DFT results

At the r2SCAN level, Al2Ga2PtIr3Zr4 (No. 44) shows a volume of 17.3 Å³ per atom.
According to PBEsol, BiAl2SbO8 (No. 65) has a volume of 10.8 Å³ per atom.
According to PBEsol, PuCu2Si2 (I4/mmm) (remark: not the ground state) has a volume of 15.3 Å³ per atom.
At the PBEsol level, SnFeMnF6 (No. 5) shows a volume of 14.6 Å³ per atom.